First-principles data

formula  system  theory  remark  ²⁹Si isotropic hyperfine coupling constant [MHz]  A_dip(²⁹Si) (A∥ = A_iso + 2A_dip) [MHz]
4H-CSi  B_i, 4H polytype, charge 0, spin 1/2, about Cs symmetry, nucleus: Si with 3 C at 1.86 to 1.87 Å and 1 B at 1.87 Å, 2.88 Å from the atom with the most spin  r²SCAN on HSE06 geometries  this charge is never the stable one; the isotropic part lacks core polarization  -135  -12.8
c-Si  In_Si-Si_i pair, charge 0, spin 1/2, about Cs symmetry, nucleus: Si with 5 Si at 2.33 to 2.56 Å, 2.56 Å from the atom with the most spin, mean of 2 alike  r²SCAN on HSE06 geometries  probably depends on the cell's size; the isotropic part lacks core polarization  -33.2  -1.13